First-principles data

AlAsO3 (Pnma) was studied in G0W0 from r²SCAN, before the exciton, where its one-shot GW bandgap before subtracting the exciton binding energy equals 5.67 eV. Cs2F4OTi (P4mm) was studied in G0W0 from r²SCAN, before the exciton, where its one-shot GW bandgap before subtracting the exciton binding energy equals 7.66 eV. Mg3Si2Te6 (P-31c) was studied in G0W0 from r²SCAN, before the exciton, where its one-shot GW bandgap before subtracting the exciton binding energy equals 2.49 eV. Within G0W0 from r²SCAN, before the exciton, CsF3 (R-3m) is found to have a one-shot GW bandgap before subtracting the exciton binding energy of 6.42 eV. As4ClCsO6 (P6/mmm) was studied in G0W0 from r²SCAN, before the exciton, where its one-shot GW bandgap before subtracting the exciton binding energy equals 5.87 eV.